harmonic transition-state theory on rev-vdW-DF2 gives the reaction Ni(tmeda)(CH3)Cl* → Ni(tmeda)Cl* + CH3* on Al/Ni-terminated NiAl(110) (tmeda: tetramethylethylenediamine) (remark: this method missed its lab check on barriers; a bond is so stretched that an adsorbate may be little more than its pieces; the saddle has no imaginary mode on a rigid slab) a log10 k$_f$(200 °C) in s⁻¹ of 12.2, a log10 k$_f$(300 °C) in s⁻¹ of 12.3 and a log10 k$_f$(400 °C) in s⁻¹ of 12.5.
harmonic transition-state theory on rev-vdW-DF2 predicts that CH$_2$NH$_2$* -> CHNH$_2$* + H* on δ-Ni$_2$Si(100) with Ni termination, in the b < a < c setting (remark: this method missed its lab check on barriers) has a log10 k$_f$(200 °C) in s⁻¹ of 6.1, a log10 k$_f$(300 °C) in s⁻¹ of 7.3, a log10 k$_f$(400 °C) in s⁻¹ of 8.2 and a log10 k$_b$ (s⁻¹ per site, unit coverages) at 300 °C of 9.4.
harmonic transition-state theory on r²SCAN+rVV10//rev-vdW-DF2 gives the elementary step CH$_3$CH(CH$_3$)OH* → CH$_3$CH(CH$_3$)O* + H* on EtCp-covered Ru(0001) (1.9 EtCp nm⁻²) (1.59 nm² cell) (remark: the same calculation in rev-vdW-DF2 missed its lab check on clean surfaces' barriers; may be too fast, as any rise to the separated fragments isn't counted) a log10 k$_f$(200 °C) in s⁻¹ of 9.4, a log10 k$_f$(300 °C) in s⁻¹ of 10.0 and a log10 k$_f$(400 °C) in s⁻¹ of 10.4.
harmonic transition-state theory on optB88-vdW//rev-vdW-DF2 predicts that the loss of one Cl atom from adsorbed AlH$_3$Cl to the W(110) surface, leaving AlH$_3$* and Cl* (remark: the same calculation in rev-vdW-DF2 missed its lab check on barriers) has a log10 k$_f$(200 °C) in s⁻¹ of 8.3, a log10 k$_f$(300 °C) in s⁻¹ of 9.1, a log10 k$_f$(400 °C) in s⁻¹ of 9.7 and a log10 k$_b$ (s⁻¹ per site, unit coverages) at 300 °C of 9.2.
harmonic transition-state theory on rev-vdW-DF2 predicts that the reaction CH3NH* → CH2NH* + H* on Si/Ti-terminated C54-TiSi2(131) (axes a < b < c) (remark: this method missed its lab check on barriers; the barrier may be too low, as DFT didn't follow the whole path) has a log10 k$_f$(200 °C) in s⁻¹ of 3.3, a log10 k$_f$(300 °C) in s⁻¹ of 4.9, a log10 k$_f$(400 °C) in s⁻¹ of 6.0 and a log10 k$_b$ (s⁻¹ per site, unit coverages) at 300 °C of 6.0.
harmonic transition-state theory on r²SCAN+rVV10//rev-vdW-DF2 gives the elementary step MoCl$_5$* → MoCl$_4$* + Cl* on H-covered Mo(110) with 10.7 preadsorbed H atoms per nm² (1.12 nm² cell) (remark: the same calculation in rev-vdW-DF2 missed its lab check on clean surfaces' barriers; the layer rearranges into a higher form than its reference, and a lower one may exist; an adsorbed state may be short-lived; it may split as it lands; a ligand has nearly left the adsorbed molecule; the saddle has no imaginary mode on a rigid slab; may be too fast, as any rise to the separated fragments isn't counted) a log10 k$_f$(200 °C) in s⁻¹ of 12.0, a log10 k$_f$(300 °C) in s⁻¹ of 12.0 and a log10 k$_f$(400 °C) in s⁻¹ of 12.1.
harmonic transition-state theory on RPBE//rev-vdW-DF2 predicts that the reaction Rh(C2H5)Cl2* → RhCl2* + C2H5* on Al/Rh-terminated RhAl(110) has a log10 k$_f$(200 °C) in s⁻¹ of 0.7, a log10 k$_f$(300 °C) in s⁻¹ of 2.7, a log10 k$_f$(400 °C) in s⁻¹ of 4.2 and a log10 k$_b$ (s⁻¹ per site, unit coverages) at 300 °C of 1.9.
harmonic transition-state theory on r²SCAN+rVV10//rev-vdW-DF2 predicts that the cleavage of adsorbed SiH$_2$OCH(CH$_2$N(CH$_3$)$_2$)(CH$_3$) into surface-bound 1-dimethylamino-2-propoxide and SiH$_2$ fragments on Ni/Si-terminated NiSi(111) (dmap: 1-dimethylamino-2-propoxide) (remark: the same calculation in rev-vdW-DF2 missed its lab check on barriers) has a log10 k$_f$(200 °C) in s⁻¹ of 11.5, a log10 k$_f$(300 °C) in s⁻¹ of 11.7, a log10 k$_f$(400 °C) in s⁻¹ of 11.9 and a log10 k$_b$ (s⁻¹ per site, unit coverages) at 300 °C of 6.5.
harmonic transition-state theory on optB88-vdW//rev-vdW-DF2 gives the reaction H2* + Cl* → HCl* + H* on Al-terminated Al3Ti(110) (remark: the same calculation in rev-vdW-DF2 missed its lab check on barriers; DFT didn't follow the whole path) a log10 of the site-normalized forward rate constant in s⁻¹ at unit coverages, 200 °C of -4.1, a log10 of the site-normalized forward rate constant in s⁻¹ at unit coverages, 300 °C of -1.8, a log10 of the site-normalized forward rate constant in s⁻¹ at unit coverages, 400 °C of -0.1 and a log10 k$_b$ (s⁻¹ per site, unit coverages) at 300 °C of 10.3.
harmonic transition-state theory on RPBE//rev-vdW-DF2 gives NH$_2$* → NH* + H* on Ir(111) precovered with 5.8 × 10¹⁴ NH cm⁻² (1.03 nm² cell) a log10 k$_f$(200 °C) in s⁻¹ of 0.9, a log10 k$_f$(300 °C) in s⁻¹ of 3.1, a log10 k$_f$(400 °C) in s⁻¹ of 4.6 and a log10 k$_b$ (s⁻¹ per site, unit coverages) at 300 °C of 3.0.
harmonic transition-state theory on r²SCAN+rVV10//rev-vdW-DF2 gives the reaction SiBrI* → SiBr* + I* on Si-terminated tetragonal MoSi2(112) (remark: the same calculation in rev-vdW-DF2 missed its lab check on barriers) a log10 k$_f$(200 °C) in s⁻¹ of 11.2, a log10 k$_f$(300 °C) in s⁻¹ of 11.4 and a log10 k$_f$(400 °C) in s⁻¹ of 11.5.
harmonic transition-state theory on r²SCAN+rVV10//rev-vdW-DF2 predicts that the reaction Mo(N(CH3)2)2(NH2)* → Mo(N(CH3)2)2* + NH2* on Mo/N-terminated β-Mo2N(001) (remark: the same calculation in rev-vdW-DF2 missed its lab check on barriers) has a log10 k$_f$(200 °C) in s⁻¹ of 5.1, a log10 k$_f$(300 °C) in s⁻¹ of 6.3, a log10 k$_f$(400 °C) in s⁻¹ of 7.1 and a log10 k$_b$ (s⁻¹ per site, unit coverages) at 300 °C of 5.6.
harmonic transition-state theory on optB88-vdW//rev-vdW-DF2 predicts that the reaction RhH(PF3)3* → RhH(PF3)2* + PF3* on Si-terminated MnP-type RhSi(011) (axes b < a < c) (remark: the same calculation in rev-vdW-DF2 missed its lab check on barriers) has a log10 k$_f$(200 °C) in s⁻¹ of 8.5, a log10 k$_f$(300 °C) in s⁻¹ of 9.1, a log10 k$_f$(400 °C) in s⁻¹ of 9.5 and a log10 k$_b$ (s⁻¹ per site, unit coverages) at 300 °C of 4.3.
harmonic transition-state theory on rev-vdW-DF2 gives the dissociation of adsorbed CNH$_2$ into adsorbed CNH and H on the Hf/N-terminated HfN(100) surface (remark: this method missed its lab check on barriers; the program warned about an electronic state) a log10 k$_f$(200 °C) in s⁻¹ of 6.8, a log10 k$_f$(300 °C) in s⁻¹ of 7.9, a log10 k$_f$(400 °C) in s⁻¹ of 8.7 and a log10 k$_b$ (s⁻¹ per site, unit coverages) at 300 °C of -1.5.
harmonic transition-state theory on r²SCAN+rVV10//rev-vdW-DF2 gives the dissociation of adsorbed SiCl$_3$F into adsorbed SiCl$_2$F and Cl on the Co/Si-terminated CoSi(100) surface (remark: the same calculation in rev-vdW-DF2 missed its lab check on barriers; DFT didn't follow the whole path; the slab's lower magnetic state isn't used) a log10 k$_f$(200 °C) in s⁻¹ of 8.7, a log10 k$_f$(300 °C) in s⁻¹ of 9.3, a log10 k$_f$(400 °C) in s⁻¹ of 9.7, a log10 k$_b$ (s⁻¹ per site, unit coverages) at 300 °C of -0.7 and a log10 of the reactive sticking coefficient at 300 °C of -1.4.
harmonic transition-state theory on RPBE//rev-vdW-DF2 predicts that the reaction Ti(HBr)N* → TiN* + HBr* on N/Ti-terminated TiN(100) (remark: freeing the products takes more than this barrier; only an estimate, as no saddle converged; a reactant or product has no intact minimum) has a log10 k$_f$(200 °C) in s⁻¹ of 9.0, a log10 k$_f$(300 °C) in s⁻¹ of 9.6 and a log10 k$_f$(400 °C) in s⁻¹ of 10.1.
harmonic transition-state theory on rev-vdW-DF2 gives the reaction cyclo[CCCH2CH2CHCHCHCH2]* + O* → cyclo[CCCH2CH2CCHCHCH2]* + OH* on Rh(211) (remark: this method missed its lab check on barriers) a log10 of the site-normalized forward rate constant in s⁻¹ at unit coverages, 200 °C of -3.9, a log10 of the site-normalized forward rate constant in s⁻¹ at unit coverages, 300 °C of -1.0, a log10 of the site-normalized forward rate constant in s⁻¹ at unit coverages, 400 °C of 1.0 and a log10 k$_b$ (s⁻¹ per site, unit coverages) at 300 °C of -0.4.
harmonic transition-state theory on optB88-vdW//rev-vdW-DF2 predicts that the loss of one Cl atom from adsorbed SiHCl$_3$ to the Co(0001) surface, leaving SiHCl$_2$* and Cl* (remark: the same calculation in rev-vdW-DF2 missed its lab check on barriers; it probably has a faster way to split; the saddle is mainly another motion than the bond's breaking; a reactant or product has no intact minimum; further bonds break past the saddle) has a log10 k$_f$(200 °C) in s⁻¹ of 7.5, a log10 k$_f$(300 °C) in s⁻¹ of 8.4, a log10 k$_f$(400 °C) in s⁻¹ of 9.0 and a log10 of the reactive sticking coefficient at 300 °C of -3.2.
harmonic transition-state theory on rev-vdW-DF2 predicts that the reaction Ta(CH3)3(NH3)Cl2* → Ta(CH3)3Cl2* + NH3* on N-terminated ε-TaN(10-11) (remark: this method missed its lab check on barriers; the barrier may be far too high, as the path may not begin at the reactant's lowest pose) has a log10 k$_f$(200 °C) in s⁻¹ of 4.2, a log10 k$_f$(300 °C) in s⁻¹ of 5.9, a log10 k$_f$(400 °C) in s⁻¹ of 7.2 and a log10 k$_b$ (s⁻¹ per site, unit coverages) at 300 °C of -5.0.
harmonic transition-state theory on r²SCAN+rVV10//rev-vdW-DF2 predicts that the dissociation of adsorbed CH$_3$CH(CH$_2$)NCH into adsorbed CH$_3$CH(CH)NCH and H on the Al/Co-terminated CoAl(110) surface (remark: the same calculation in rev-vdW-DF2 missed its lab check on barriers; the slab's lower magnetic state isn't used) has a log10 k$_f$(200 °C) in s⁻¹ of 7.6, a log10 k$_f$(300 °C) in s⁻¹ of 8.6, a log10 k$_f$(400 °C) in s⁻¹ of 9.3 and a log10 k$_b$ (s⁻¹ per site, unit coverages) at 300 °C of 8.2.
harmonic transition-state theory on optB88-vdW//rev-vdW-DF2 gives the dissociation of adsorbed CNH$_2$ into adsorbed CNH and H on the Al/Ir-terminated IrAl(110) surface (remark: the same calculation in rev-vdW-DF2 missed its lab check on barriers) a log10 k$_f$(200 °C) in s⁻¹ of 1.2, a log10 k$_f$(300 °C) in s⁻¹ of 3.3, a log10 k$_f$(400 °C) in s⁻¹ of 4.7 and a log10 k$_b$ (s⁻¹ per site, unit coverages) at 300 °C of -1.2.
harmonic transition-state theory on optB88-vdW//rev-vdW-DF2 predicts that the reaction CN* → C* + N* on Si-terminated NbSi$_2$(10$\bar{1}$2) (remark: the same calculation in rev-vdW-DF2 missed its lab check on barriers; the surface itself rearranges; a much lower path may exist) has a log10 k$_f$(200 °C) in s⁻¹ of -1.0, a log10 k$_f$(300 °C) in s⁻¹ of 1.4, a log10 k$_f$(400 °C) in s⁻¹ of 3.2 and a log10 k$_b$ (s⁻¹ per site, unit coverages) at 300 °C of -4.0.
harmonic transition-state theory on optB88-vdW//rev-vdW-DF2 predicts that the reaction cyclo[CH(SiI2)CHCHCHCH]* → cyclo[CH(SiI)CHCHCHCH]* + I* on Ru/Si-terminated CsCl-type RuSi(110) (remark: the same calculation in rev-vdW-DF2 missed its lab check on barriers) has a log10 k$_f$(200 °C) in s⁻¹ of 9.8, a log10 k$_f$(300 °C) in s⁻¹ of 10.3, a log10 k$_f$(400 °C) in s⁻¹ of 10.6 and a log10 k$_b$ (s⁻¹ per site, unit coverages) at 300 °C of 7.7.
harmonic transition-state theory on r²SCAN+rVV10//rev-vdW-DF2 predicts that Ni(CH$_2$CHCH$_2$)_ads → Ni(CH$_2$CCH$_2$)_ads + H_ads on silicon-terminated NiSi$_2$(111) (remark: the same calculation in rev-vdW-DF2 missed its lab check on barriers; the barrier may be too low, as DFT didn't follow the whole path) has a log10 k$_f$(200 °C) in s⁻¹ of -4.1, a log10 k$_f$(300 °C) in s⁻¹ of -0.9, a log10 k$_f$(400 °C) in s⁻¹ of 1.3 and a log10 k$_b$ (s⁻¹ per site, unit coverages) at 300 °C of 5.1.
harmonic transition-state theory on rev-vdW-DF2 predicts that the reaction Al(CH3CH(CH2)CH3)2(Me-amd)* → Al(CH3CH(CH2)CH3)(Me-amd)* + CH3CH(CH2)CH3* on Al-terminated RuAl(100) (Me-amd: N,N'-dimethylacetamidinate) (remark: this method missed its lab check on barriers) has a log10 k$_f$(200 °C) in s⁻¹ of 7.7, a log10 k$_f$(300 °C) in s⁻¹ of 8.8, a log10 k$_f$(400 °C) in s⁻¹ of 9.5, a log10 k$_b$ (s⁻¹ per site, unit coverages) at 300 °C of 5.9 and a log10 of the reactive sticking coefficient at 300 °C of 0.0.
harmonic transition-state theory on r²SCAN+rVV10//rev-vdW-DF2 predicts that I2* -> 2 I* on Si-terminated CoSi$_2$(111) (remark: the same calculation in rev-vdW-DF2 missed its lab check on barriers; the path may rise further; only an estimate, as no saddle converged) has a log10 k$_f$(200 °C) in s⁻¹ of 12.1, a log10 k$_f$(300 °C) in s⁻¹ of 12.2, a log10 k$_f$(400 °C) in s⁻¹ of 12.2, a log10 k$_b$ (s⁻¹ per site, unit coverages) at 300 °C of -5.3 and a log10 of the reactive sticking coefficient at 300 °C of 0.0.
harmonic transition-state theory on r²SCAN+rVV10//rev-vdW-DF2 gives the reaction CNH$_2$* → NH$_2$* + C* on Al-terminated θ-CuAl$_2$(001) (remark: the same calculation in rev-vdW-DF2 missed its lab check on barriers) a log10 k$_f$(200 °C) in s⁻¹ of 4.9, a log10 k$_f$(300 °C) in s⁻¹ of 6.4, a log10 k$_f$(400 °C) in s⁻¹ of 7.5 and a log10 k$_b$ (s⁻¹ per site, unit coverages) at 300 °C of -4.3.